First-principles data

AuCs$_{3}$K$_{2}$Sb$_{2}$ (space group R-3m, rhombohedral) by r2SCAN+rVV10 => hole mass (in the ab plane) 2.1 m_e, hole mass (along c) 0.80 m_e
FeO$_{24}$P$_{6}$V$_{5}$ (space group P1, triclinic) by r2SCAN+U => electrons per atom (filled shells, Fe 3d) 5.6, band centre from the valence band top (filled shells, Fe 3d) -7.17 eV, electrons per atom (filled shells, V 3d) 3.0, band centre from the valence band top (filled shells, V 3d) -2.78 eV, electrons per atom (filled shells, P 3p) 1.0, band centre from the valence band top (filled shells, P 3p) -6.91 eV